Crystal & Symmetry & Functional & Result \\
\hline
tetragonal ZnSb₂O₄ & P4₂/mbc & r2SCAN meta-GGA & minimum Sb–O interatomic distance 1.95 Å; minimum Zn–O interatomic distance 2.07 Å \\
monoclinic Ba₄RhAu & C2/c & r2SCAN+rVV10 & minimum Ba–Rh interatomic distance 2.85 Å; minimum Ba–Au interatomic distance 3.21 Å \\